We ran WC on BaTlO6I [P312] and found that its theoretical VBM–CBM gap is 1.8 eV.